Simulation summary

Task: estimate the HISS result for a C vacancy near the interface of SiO2 on 4H-SiC(11-20) (4-fold Si-coordinated site in 4H-SiC, 6.8 Å away from interface 2) (remark: one site in one model; shallow levels aren't counted).
Answer: q(E<sub>F</sub> = E<sub>VBM</sub>), 4H-SiC 2 e and stable charge q for a Fermi energy at the 4H-SiC conduction-band edge -2 e

Q: What does HISS give for a near-interface Si dangling bond backed by three C, Al<sub>2</sub>O<sub>3</sub> on 4H-SiC(0001) (0.9 Å deep in 4H-SiC, interface 1, Si-face (0001) 4H-SiC/Al<sub>2</sub>O<sub>3</sub>) (remark: one site in one model; shallow levels aren't counted)?
A: The q(E<sub>F</sub> = E<sub>VBM</sub>), 4H-SiC is 1 e and the stable charge q for a Fermi energy at the 4H-SiC conduction-band edge is -1 e.